Computed values

Al<sub>12</sub>Sb<sub>3</sub>PAs<sub>8</sub> (Cm, No. 8) by PET-OMAD-S (machine-learned potential) => volume per atom 24.1 A^3/atom
GePbCSn (P3m1), at 2 GPa by rev-vdW-DF2 => calculated band-gap energy 0.00 eV
CdZnTe<sub>2</sub> (P3m1, No. 156), (0001) biaxial strain, ε = -0.8% by PET-OMat-S (machine-learned potential) => wavenumber of the lowest-lying optical phonon at the Brillouin zone centre (negative if imaginary) 34.17 cm⁻¹
TaCr<sub>5</sub>N<sub>6</sub> (P-6m2, No. 187) by DFT-PBE => electronic density of states near the Fermi level (within about 0.4 eV) 0.678 states/eV per atom
Y3AlO6 (R3) by DFT-PBE => crystallographic density D<sub>x</sub> 5.032 g/cm³, avg. NN distance r<sub>NN</sub> 2.054 Å, lattice constant a 5.560 Å, lattice parameter c 14.41 Å, average nearest-neighbor distance at the 6-coordinate Al site 1.988 Å
wurtzite InP (P63mc) by DFT-PBE => elastic constant C<sub>33</sub> 120.3 GPa, elastic constant C<sub>44</sub> 25.94 GPa
Cs2Cu2Br5I (Fmm2) by PET-OMat-S (machine-learned potential) => B<sub>0</sub> 11 GPa
Li<sub>2</sub>SrHfGe<sub>2</sub> (P-62m, No. 189) by PET-MAD-S 1.6+D3(BJ) (machine-learned potential) => B<sub>0</sub> 57 GPa
Fe2CoNi2 (I4mm) by DFT-PBE => magnetization M 1.06 Bohr magnetons per atom
AgCrO<sub>2</sub> (C2/m, No. 12) by DFT-r2SCAN => highest zone-center phonon frequency of the computed cell 632.1 cm⁻¹, largest single-site spin moment (m<sub>max</sub>) 2.399 μ_B
SnGe2Sb2Te6 (R3m) by optB88-vdW => electronic density of states near the Fermi level (within about 0.4 eV) 0.261 states/eV per atom
Pb<sub>2</sub>TiSnO<sub>6</sub> (P4/mmm, No. 123) by DFT (LDA) => directionally averaged hole effective mass (harmonic mean) 0.450 m_e